optB88-vdW//rev-vdW-DF2 gives the reaction MoH2(Cp)* → MoH2* + (Cp)* on Mo(110) (remark: the same calculation in rev-vdW-DF2 missed its lab check) a barrier height from the adsorbed reactant to the transition state of 0.49 eV.

r²SCAN+rVV10//rev-vdW-DF2 predicts that the elementary step RuO2* → RuO* + O* on N-covered Ru(0001) with 5.9 preadsorbed N atoms per nm² (periodic surface cell of 1.02 square nanometres) (remark: the same calculation in rev-vdW-DF2 missed its lab check on clean surfaces' barriers) has a barrier height from the adsorbed reactant to the transition state of 0.51 eV, a transition-state energy relative to the separately adsorbed products of 0.95 eV and a transition-state destabilisation relative to the clean surface, both energies referenced to the gas (positive = less stable) of 1.44 eV.